The niobium–selenium anti-site defect pair in monoclinic Nb₂Se [C2/m] (charge: 0) was studied in r²SCAN, where its energy required to interchange two atoms on nearby lattice sites equals 3.24 eV.
Within r2SCAN+U, Fe and Nb on each other's sites in Sr3Fe3NbSi2O14 [P321] (charge: 0) is found to have an energy required to interchange two atoms on nearby lattice sites of 0.58 eV.
The copper–gallium anti-site defect pair in tetragonal CuGa₃P₂Se₂ [P4̄m2] (charge: 0) was studied in r²SCAN, where its energy required to interchange two atoms on nearby lattice sites equals 0.53 eV.
Mn and Si on each other's sites in Mn3Si [Fm-3m] (charge: 0) was studied in r²SCAN, where its energy required to interchange two atoms on nearby lattice sites equals 1.42 eV.
The ruthenium–tungsten anti-site defect pair in hexagonal WRu₇ [P6̄m2] (charge: 0) was studied in r²SCAN, where its energy required to interchange two atoms on nearby lattice sites equals 0.14 eV.
The oxygen–selenium anti-site defect pair in α-Bi₂O₂(SeO₃) (charge: 0) was studied in r2SCAN+rVV10 (remark: ends as another defect, in which an exchanged atom lies far from the site that it was given), where its energy required to interchange two atoms on nearby lattice sites equals 6.04 eV.
Within r²SCAN, the germanium–tellurium anti-site defect pair in monoclinic Ge₂TeS [P2₁/m] (charge: 0) (remark: Another defect let the crystal relax to a form that is 6 meV per atom lower, so the crystal is unstable at 0 K) is found to have an energy required to interchange two atoms on nearby lattice sites of 1.46 eV.
Within r2SCAN+rVV10, the europium–thallium anti-site defect pair in rhombohedral TlEuS₂ [R3̄m] (charge: 0) is found to have an energy required to interchange two atoms on nearby lattice sites of -0.15 eV.
The fluorine–hydrogen anti-site defect pair in monoclinic PHF₄ [P2₁/c] (charge: 0) was studied in r2SCAN+rVV10, where its energy required to interchange two atoms on nearby lattice sites equals 0.23 eV.
Within r²SCAN, the aluminum–palladium anti-site defect pair in ZrNiAl-type YPdAl (charge: 0) is found to have an energy required to interchange two atoms on nearby lattice sites of 0.94 eV.
The carbon–nitrogen anti-site defect pair in orthorhombic Ti₅C₄N [Immm] (charge: 0) was studied in r²SCAN, where its energy required to interchange two atoms on nearby lattice sites equals -0.02 eV.
Within r2SCAN+rVV10, the aluminum–strontium anti-site defect pair in monoclinic Sr₃Al₂As₄ [C2/c] (charge: 0) is found to have an energy required to interchange two atoms on nearby lattice sites of 3.47 eV.
Within r²SCAN, Pd and Sb on each other's sites in Pr3Pd6Sb5 [Pmmn] (charge: 0) is found to have an energy required to interchange two atoms on nearby lattice sites of 1.71 eV.
Cd and Rb on each other's sites in Rb2CdP2O7 [P21/c] (charge: 0) was studied in r²SCAN, where its energy required to interchange two atoms on nearby lattice sites equals 1.95 eV.
The arsenic–titanium anti-site defect pair in hexagonal TiAs [P6₃/mmc] (charge: 0) was studied in r²SCAN, where its energy required to interchange two atoms on nearby lattice sites equals 6.12 eV.
Within r²SCAN, the calcium–indium anti-site defect pair in cubic Ca₁₉In₈N₇ [Fm3̄m] (charge: 0) is found to have an energy required to interchange two atoms on nearby lattice sites of 2.92 eV.